First-principles data

Task: estimate the MS1 result for In3Ag2Ni6Pd (No. 156).
Answer: density of states within about 0.4 eV of the Fermi level 0.775 states/eV per atom

Task: estimate the WC result for anti-CdI2-type Ta2C (-4.5% biaxial strain in the (10-10) plane) (remark: doubtful).
Answer: mean Fermi velocity 4.098 10⁵ m/s

Task: estimate the r2SCAN result for HgEu (No. 166).
Answer: energy of formation -0.47 eV per atom

Task: estimate the PET-OMAD-S (machine-learned potential) result for Y4AlAs5 (I4/m).
Answer: volume 22.9 Å³ per atom